First-principles data

Q: What does r2SCAN+rVV10 with HSE06 band edges give for the rhombohedral RbLuS$_2$(10$\bar{1}$4)/hexagonal WSe$_2$(0001) interface?
A: The E$_v$(RbLuS$_2$) - E$_v$(WSe$_2$) is -0.162 eV and the E$_c$(RbLuS$_2$) - E$_c$(WSe$_2$) is 1.66 eV.

Q: What does r2SCAN+rVV10 with HSE06 band edges give for the cubic Rb$_2$O(111)/rhombohedral KLaS$_2$(0001) interface?
A: The E$_v$(Rb$_2$O) - E$_v$(KLaS$_2$) is 1.22 eV and the E$_c$(Rb$_2$O) - E$_c$(KLaS$_2$) is 0.522 eV.

Task: estimate the r2SCAN+rVV10 with HSE06 band edges result for the rhombohedral LaAlO$_3$(11$\bar{2}$0)/tetragonal CuGaS$_2$(110) interface.
Answer: E$_v$(LaAlO$_3$) - E$_v$(CuGaS$_2$) -2.76 eV and E$_c$(LaAlO$_3$) - E$_c$(CuGaS$_2$) 0.302 eV

Task: estimate the r2SCAN+rVV10 with HSE06 band edges result for the tetragonal PbBrF(001)/cubic Ge(110) interface, fit 2.
Answer: E$_v$(PbBrF) - E$_v$(Ge) -3.11 eV and E$_c$(PbBrF) - E$_c$(Ge) -0.519 eV

Q: What does r2SCAN+rVV10 with HSE06 band edges give for the cubic K$_2$SnCl$_6$(110)/cubic GaAs(110) interface?
A: The E$_v$(K$_2$SnCl$_6$) - E$_v$(GaAs) is -3.09 eV and the E$_c$(K$_2$SnCl$_6$) - E$_c$(GaAs) is -0.699 eV.

Task: estimate the r2SCAN+rVV10 with HSE06 band edges result for P63/mmc BaAgSb(10-12) on P21/c Ba3P14(10-1).
Answer: E$_v$(BaAgSb) - E$_v$(Ba$_3$P$_{14}$) 1.93 eV and E$_c$(BaAgSb) - E$_c$(Ba$_3$P$_{14}$) -0.154 eV

Q: What does r2SCAN+rVV10 with HSE06 band edges give for the orthorhombic Ca$_2$SiO$_4$(100)/cubic CdSe(110) interface?
A: The E$_v$(Ca$_2$SiO$_4$) - E$_v$(CdSe) is -2.06 eV and the E$_c$(Ca$_2$SiO$_4$) - E$_c$(CdSe) is 2.48 eV.

Q: What does r2SCAN+rVV10 with HSE06 band edges give for the cubic LaAlO$_3$(100)/cubic RbI(100) interface?
A: The E$_v$(LaAlO$_3$) - E$_v$(RbI) is 0.290 eV and the E$_c$(LaAlO$_3$) - E$_c$(RbI) is 0.553 eV.

Task: estimate the r2SCAN+rVV10 with HSE06 band edges result for the tetragonal Bi$_2$O$_2$Te(103)/rhombohedral InGaZnO$_4$(11$\bar{2}$0) interface.
Answer: E$_v$(Bi$_2$O$_2$Te) - E$_v$(InGaZnO$_4$) 1.96 eV and E$_c$(Bi$_2$O$_2$Te) - E$_c$(InGaZnO$_4$) -0.821 eV

Task: estimate the r2SCAN+rVV10 with HSE06 band edges result for the orthorhombic YCrO$_3$(110)/orthorhombic BaCO$_3$(100) interface.
Answer: E$_v$(YCrO$_3$) - E$_v$(BaCO$_3$) 1.99 eV and E$_c$(YCrO$_3$) - E$_c$(BaCO$_3$) 0.155 eV

Task: estimate the r2SCAN+rVV10 with HSE06 band edges result for the cubic CsPbBr$_3$(110)/cubic Ge(100) interface, fit 4.
Answer: E$_v$(CsPbBr$_3$) - E$_v$(Ge) -1.15 eV and E$_c$(CsPbBr$_3$) - E$_c$(Ge) -0.799 eV

Q: What does r2SCAN+rVV10 with HSE06 band edges give for the tetragonal Cs$_2$HgO$_2$(001)/rhombohedral AgInO$_2$(01$\bar{1}$2) interface?
A: The E$_v$(Cs$_2$HgO$_2$) - E$_v$(AgInO$_2$) is 0.989 eV and the E$_c$(Cs$_2$HgO$_2$) - E$_c$(AgInO$_2$) is 2.78 eV.